Simulation summary

formula, space group, system, theory, remark, substitution energy [eV]
Sn₃AgHf₅, P6₃/mcm, "Y_Hf center (7-fold site), 1/20 substitution", r2SCAN, -, -0.5
U2Co2In, P4/mbm, "La substituting for U, 1 in 12", TM, doubtful: it includes the strain energy of another functional's geometry, -0.2
W₂MoO₈, Amm2, "vanadium at the W position (7-fold site), 1/6 substitution", PET-MAD-S 1.6 (machine-learned potential), -, -0.5
AlB2-type UB₂, -, "La_U center, 1/12 substitution", PBEsol, -, 1.9